a mean-field microkinetic model on optB88-vdW//rev-vdW-DF2 (worse than guessing on published processes) run on thermal ALD of Ru on Ru(0001) from Ru(Me-amd)2(CO)2, then HI, then H2, doses: 10 Pa for 2 s then 100 Pa for 10 s then 100 Pa for 10 s, with 5 s purges, Me-amd: N,N'-dimethylacetamidinate (remark: this model missed its lab check; the model has no sink for the precursor's carbon, so any that stays limits growth; no growth of Ru, with solid C favoured; that may be false, as this functional puts deposition too far uphill) finished: net per-cycle Ru growth at 100 °C = 0.00 atoms/nm²